{"compound": "orthorhombic K2ZnTe2", "space_group": "Ibam", "method": "r2SCAN and r2SCAN+rVV10", "highest longitudinal-optic (LO) polar mode frequency [cm^-1]": 185}
{"compound": "M'-LuTaO4", "space_group": "P2/c", "method": "r2SCAN meta-GGA", "highest longitudinal-optic (LO) polar mode frequency [cm^-1]": 830}